Simulation summary

Calculations on Sb4Se2STe3 (No. 8) with rSCAN (remark: doubtful: it includes the strain energy of another functional's geometry) yield a formation energy from the elements of 0.07 eV/atom.
With AM05, we obtain for SnSi5C4Ge2 (P3m1) (remark: doubtful: it includes the strain energy of another functional's geometry) a formation energy from the elements of 0.33 eV/atom.
With LDA, we obtain for a slab model of the (11-20) surface of NbN (roughly 9 Å in thickness, outermost Nb sites occupied by Al) an average nearest-neighbor distance of 2.077 Å, a separation of the outermost nuclei along the surface normal of 6.976 Å and a substituent–host nearest-neighbor distance in the film of 1.945 Å.
With rSCAN, we obtain for a substitutional Si impurity at the Al site (Si_Al) (site 1 of 2) in ZnAl2Se2Te2 (No. 5) (with 25% silicon) a theoretical width of the largest electronic gap close to EF of 0.865 eV and a theoretical ε(lowest unoccupied) − ε(highest occupied) of 0.000 eV.